Task: estimate the HSE12s result for a neutral palladium vacancy defect (Vac$_\text{Pd}$) (site 2 of 2) in orthorhombic Pd$_{3}$Cu$_{3}$Sn$_{2}$ (Pmm2, #25) (32-atom cell).
Answer: average DOS within approximately ±0.4 eV of the Fermi level 0.277 states/eV per atom